Calculations on the reaction Si-N + HF → Si-F + H-N of one molecule with one Si-N bond in a-SiCN:H (39 at.% H, Si36N22C28H54) (at one 1.76 Å bond picked for a low transition state, with the attacked Si bonded to 1 H, 1 N and 2 C, and the leaving N to 3 Si at angles of 106° and 117° to the bond, at the transition state) with r2SCAN+rVV10 (remark: the glass is a bond-switching model; the highest of 2 saddles) yield a QTAIM charge of the attacked Si center of 2.81 e, a Bader charge q(N) of the leaving atom of -2.08 e, a QTAIM charge of the molecule's F atom of -0.84 e and a net Bader charge on the transferring H of 0.52 e.